Simulation summary

| crystal | space group | method | result |
|---|---|---|---|
| monoclinic Tl6BrCl5 | C2/m | DFT-HSE06 | calculated bandgap 2.9 eV |
| monoclinic Rb2Pb2Te2S | C2/m | r²SCAN+rVV10 | electron mass 18° off the c-axis 0.31 m_e; electron effective mass along the b axis 0.78 m_e; m_e* at 18° from the (100) plane normal 2.5 m_e |
| Y2Pt3Al4Ge | P-4m2 | DFT-r2SCAN | mean Bader basin volume V_Bader of Y 15.8 Å³; mean Bader basin volume V_Bader of Pt 33.5 Å³; mean Bader basin volume V_Bader of Al 7.2 Å³; mean Bader basin volume V_Bader of Ge 23.6 Å³ |
| NaLiUS3 | P21/m | r²SCAN shifted to the HSE06 gap | long-wavelength limit of the optical refractive index n_∞ 2.22; clamped-ion dielectric permittivity ε(∞) 4.93; index of refraction at 589 nm 2.35; long-wavelength birefringence 0.243; Δn at 589 nm 0.369; threshold energy for direct absorption of 1 per micrometer 2.57 eV |